Q: What does DFT-PBEsol give for MgLa2CoO6 (#148) (+1.6% axial strain in the [0001] direction)?
A: The magnetization M is 0.10 μB/atom.

Task: estimate the DFT-PBEsol result for MnRh5Cu2 (#139) (+1.6% biaxial strain in (100), no Poisson relaxation).
Answer: magnetization M 0.24 μB/atom

Q: What does MS1 give for Fe2Si (P-3m1) (-0.5% biaxial strain in the (0001) plane) (remark: doubtful)?
A: The magnetization M is 0.67 μB/atom.

Task: estimate the HSEsol result for NiCo2Cu2Al (#44).
Answer: magnetization M 0.78 μB/atom

Task: estimate the DFT-HSE06 result for Ni5Pd (#123) (FM spin arrangement).
Answer: magnetization M 0.77 μB/atom

Task: estimate the DFT (LDA) result for WCo4Al3 (#139).
Answer: magnetization M 0.28 μB/atom

Q: What does LDA+U give for MnBi2FeO6 (#148)?
A: The magnetization M is 0.70 μB/atom.

Q: What does DFT-PBEsol give for Sr2VO3 (#12)?
A: The magnetization M is 0.00 μB/atom.